[revPBE+D3(BJ)] CuSe (P4/nmm, tetragonal), two-dimensional crystal, 2 layers: calculated bandgap energy = 0.00 eV
[r²SCAN] AgSe (F-43m, cubic): near-Fermi-level density of states (DOS, window half-width ≈ 0.4 eV) = 0.779 states/eV per atom